{"compound": "amorphous gallium-zinc oxide (2:1 Ga:Zn)", "system": "Ga atom (bonded to 5 O; 3.55 Å from the defect) at an O vacancy holding one H (charge +1; as H on metal; the missing O was bonded to 2 Ga and 2 Zn; nearest metals Zn at 1.9 Å, Ga at 1.9 Å, Zn at 2.4 Å, Ga at 2.4 Å and Zn at 3.4 Å)", "method": "r2SCAN meta-GGA", "remark": "such values missed their lab check; a learned potential made the glass; the sign means little, as η is near 1", "C_Q(⁷¹Ga) [MHz]": -9.4, "EFG asymmetry parameter η": 0.94}
{"compound": "Ta(CH3)3Cl2* dissociation to Ta(CH3)3Cl* + Cl* on the (110) face of Al-terminated Al3Ta carrying 7.2 CH3 per nm²", "system": "1.4 nm² cell", "method": "harmonic transition-state theory on optB88-vdW//rev-vdW-DF2", "remark": "the same calculation in rev-vdW-DF2 missed its lab check on clean surfaces' barriers; the layer has a lower arrangement that the search missed; only an estimate, as no saddle converged; may be too fast, as any rise to the separated fragments isn't counted", "log10 of the rate constant of the forward reaction in s⁻¹ at 200 °C": -6.0, "log10 of the rate constant of the forward reaction in s⁻¹ at 300 °C": -2.9, "log10 of the rate constant of the forward reaction in s⁻¹ at 400 °C": -0.7, "log10 γ (reaction probability per gas-phase collision with the surface, no blocking by the layer, 300 °C)": -16.2}